Simulation summary

| Formula | Symmetry | Case | experiment | Functional | Remark | Result |
|---|---|---|---|---|---|---|
| C22H10Cl4N2 | P-1 | at 1 GPa | - | optB86b-vdW | - | computed smallest valence-to-conduction band gap at the same k-point 1.351 eV |
| MgSc2SnO6 | P-3m1 | - | - | HSE06+D3 | - | computed smallest valence-to-conduction band gap at the same k-point 2.052 eV; median of the energy distribution of optical transitions 10.17 eV |
| Be2Zn3S3Te2 | R3m | +3.6% shear deformation between [0001] and [1-100] | - | GGA-PBEsol | - | computed smallest valence-to-conduction band gap at the same k-point 0.589 eV |
| Ti3PtS8 | P-3m1 | in the Hf3PtS8 lattice | - | r²SCAN+D3(BJ) | - | computed smallest valence-to-conduction band gap at the same k-point 0.538 eV |
| CdZnGeO4 | P2/m | - | - | DFT-LDA | - | computed smallest valence-to-conduction band gap at the same k-point 0.888 eV |
| SrSi4O9 | P-6c2 | - | - | M05-2X | - | computed smallest valence-to-conduction band gap at the same k-point 9.674 eV |
| Pb2HfSe4 | I4/mmm | - | - | HSE | - | computed smallest valence-to-conduction band gap at the same k-point 0.874 eV |
| Tl4CdHgSi2Te8 | P-42m | - | - | HSE | - | computed smallest valence-to-conduction band gap at the same k-point 1.224 eV; median of the energy distribution of optical transitions 3.894 eV |
| Ca2CdSbBi | Cmc21 | - | - | DFT-LDA | doubtful: the gap is so narrow that the bands may be crossed or inverted | computed smallest valence-to-conduction band gap at the same k-point 0.101 eV |
| NaAlTiSe4 | I-4 | - | - | HSE | - | computed smallest valence-to-conduction band gap at the same k-point 2.574 eV; median of the energy distribution of optical transitions 5.550 eV |
| 6H-silicon carbide | - | +1.5% shear deformation between [1-100] and [11-20] | unstrained SiC (cubic, F-43m): smallest direct gap 6.0 eV (300 K) | GGA-PBEsol | - | computed smallest valence-to-conduction band gap at the same k-point 2.974 eV |
| monoclinic BaBiO3 | C2/m | -3% uniaxial strain along [001] | - | LAK | - | computed smallest valence-to-conduction band gap at the same k-point 1.570 eV |
| Sr4P2ClI | R-3m | - | - | r²SCAN | - | computed smallest valence-to-conduction band gap at the same k-point 1.964 eV |
| Ge2Sb4SeTe7 | Pm | +2.25% shear strain between [010] and [001] | - | B3LYP | doubtful | computed smallest valence-to-conduction band gap at the same k-point 0.834 eV |
| corundum-type Mg4Ta2O9 | - | 12 GPa | - | HSE | - | computed smallest valence-to-conduction band gap at the same k-point 5.997 eV |
| SrAu2O2 | I41/amd | - | - | evGW0@r²SCAN | - | computed smallest valence-to-conduction band gap at the same k-point 2.316 eV |